DFT results

Compound, Method, Remark, Result
amorphous Ta50Bi30Al12Nb8 oxide, r2SCAN with HSE06's shift, a learned potential made the glass, calculated Tauc gap 4.27 eV; refractive index at 633 nm 2.125
a-GeSbSe (atomic ratio Ge:Sb:Se = 47:13:40), r2SCAN with HSE06's shift, "a learned potential made the glass; this method failed a lab check: Tauc gap, between like materials", calculated Tauc gap 0.604 eV
a-SbTeSe (atomic ratio Sb:Te:Se = 40:14:46), r2SCAN with HSE06's shift, "a learned potential made the glass; this method failed a lab check: Tauc gap, between like materials", calculated Tauc gap 1.16 eV